Simulation summary

| Crystal | Symmetry | Theory | Result |
|---|---|---|---|
| trigonal Ge₃Si | P3m1, no. 156 | PBEsol | calculated bandgap 0.0 eV |
| rhombohedral In₂PAs | R3̄m, no. 166 | MACE-MPA-0 (machine-learned potential) | B0 70 GPa |